DFT results

* rutile germania in P4$_2$/mnm, $\mathrm{As_{Ge}}$–$\mathrm{Si_{Ge}}$, charge 0, spin 1/2, about C2v symmetry, nucleus: O with 1 Si at 1.78 Å, 1 Ge at 1.93 Å and 1 As at 1.95 Å, 1.95 Å from the atom with the most spin, mean of 2 alike: HSE06 (remark: this charge is never the stable one) principal ¹⁷O hyperfine value (smallest in size) -70.8 MHz, principal ¹⁷O hyperfine value (middle in size) -71.4 MHz, principal ¹⁷O hyperfine value (largest in size) -123 MHz, core-polarization part of the isotropic ¹⁷O hyperfine coupling 12.9 MHz
* isolated Co adatom on Pt(111) at an A step (square microfacet): transition-state theory on PBEsol (remark: the same calculation in r2SCAN+rVV10 missed its lab check on barriers) rate per path of descending the step by a hop (25 °C) 12000 s⁻¹, rate per path of descending the step by a hop (100 °C) 590000 s⁻¹, rate per path of descending the step by a hop (250 °C) 5e+07 s⁻¹, rate per path of descending the step by a hop (400 °C) 5.8e+08 s⁻¹
* Si(110):H (1 H per top Si), etch step (*Si)(*SiH)SiBr2 + Br2(g) → (*SiH)SiBr3 + *SiBr (Br2 breaking the Si-Si back bond; once the site has reacted with 1 HBr), supercell cross-section 1.25 nm²: HSE06-D3(BJ)//r²SCAN+rVV10 (remark: its k-points omit Γ, so the gap may be too wide) theoretical gap of the thin slab with its surface states (before the step) 2.43 eV, highest occupied level of the slab (before the step, relative to vacuum) -5.82 eV, lowest unoccupied level of the slab (before the step, relative to vacuum) -3.39 eV, theoretical gap of the thin slab with its surface states (with the products adsorbed) 2.52 eV
* Ga$_2$O$_3$ (amorphous), O atom (bonded to 4 Ga at 1.87 to 2.22 Å), defect-free quenched configuration #8: r²SCAN (remark: such values missed their lab check; a learned potential made the glass) quadrupole coupling C_Q of ¹⁷O 4.15 MHz, field-gradient asymmetry η 0.27
* the reaction Si3H8* → SiH3SiH2* + SiH3* on Ni/Si-terminated NiSi(111) precovered with 1.9 acac per nm², 1.54 nm² cell, acac: acetylacetonate: optB88-vdW//rev-vdW-DF2 (remark: the same calculation in rev-vdW-DF2 missed its lab check on clean surfaces' barriers; the surface itself rearranges; only an estimate, as no saddle converged; the clean surface's cell may differ in width) energy of the transition state less that on the clean surface, both relative to the gas 0.24 eV
* P vacancy near the interface between Al$_2$O$_3$ and In-terminated InP(001), 1.9 Å into the InP from interface 2, the lower cation-terminated (001) face of InP against Al2O3, at a site bonded to 4 In: HSE06 (remark: one site in one model; shallow levels aren't counted; the defect moves or rebonds away from this site; includes a wider rearrangement of the stack) stable charge with the Fermi level at the VBM of InP 3 e, stable charge with the Fermi level at the CBM of InP 1 e
* c-indium(III) oxide, $\mathrm{N_{O}}$–$\mathrm{V_{In}}$, charge 0, spin 1, on the In site with 6 O at a mean 2.19 Å, about C1 symmetry, nucleus: N with 1 O at 1.24 Å and 2 In at 2.50 to 2.54 Å, part of the defect and with the most spin: HSE06 net p spin on the atom (in its PAW sphere) 0.779 electrons
* amorphous SiO$_2$ with a surface OH density of 4.1 nm⁻², band of the Si-O stretch of O bonded to Hf and Si (mixed with the symmetric Hf-O stretch of O bonded to Hf and Si; the higher in wavenumber of 2 such; one mode per cell) at the reacting site after the step O-H* + O-HfBr3* → (O)2HfBr2* + HBr (earlier: HfBr4 binds at O-H and loses Br as HBr), supercell cross-section 1.5 nm²: r²SCAN+rVV10 (remark: such values missed their lab check in r2SCAN+rVV10; one small patch, and a learned potential made the glass; the product may have lower forms) harmonic wavenumber 1073 cm-1, harmonic wavenumber with D in place of H 1071 cm-1
* polar orthorhombic Hf$_{0.5}$Zr$_{0.5}$O$_2$ (space group Pca2_1) with 3.12% of the cations replaced by La and 3.12% by P, 0 GPa, Hf$_{15}$Zr$_{15}$LaPO$_{64}$ quasirandom supercell, single configuration: r²SCAN+rVV10 density 8.003 g/cm³, effective polar phonon frequency 297 cm-1
* monoclinic-phase HfO$_2$(-111) with no adsorbates, reaction SiCl3* → SiCl2* + Cl* (further dissociation; following Si2Cl6 → SiCl3* + SiCl3*; the grafted Si is bonded to one O of the surface; SiCl3 = trichlorosilyl), periodic surface cell, 1.31 nm²: transition-state theory on HSE06-D3(BJ)//r²SCAN+rVV10 (remark: not checked against measurements) log10 of the rate constant of crossing the barrier in s⁻¹ (100 °C) 1.3, log10 of the rate constant of crossing the barrier in s⁻¹ (200 °C) 3.6, log10 of the rate constant of crossing the barrier in s⁻¹ (300 °C) 5.0, log10 of the rate constant of crossing the barrier in s⁻¹ (400 °C) 6.1
* boron impurity diffusion along the Σ7 [-111](321) STGB of FCC rhodium: r²SCAN (remark: this method missed its lab check) segregation energy from its most stable site in bulk Rh (negative if bound) -1.06 eV
* low-density a-InGaZnO$_4$ model with ρ = 5.24 g·cm⁻³, O atom (bonded to 2 In and 1 Zn; 3.59 Å from the defect) at an O vacancy with one H 2.6 Å away (charge -1; as H on metal; the missing O was bonded to 2 In and 2 Zn; the metals nearest to the vacant site are In at 1.6 Å, In at 2.0 Å, Zn at 2.2 Å, Zn at 2.3 Å and Ga at 3.4 Å): HSE06 on r²SCAN geometries (remark: such values missed their lab check; a learned potential made the glass; metals trap two of the electrons, and in HSE06 such forms are almost never as stable as charge +1) quadrupole coupling C_Q of ¹⁷O 5.01 MHz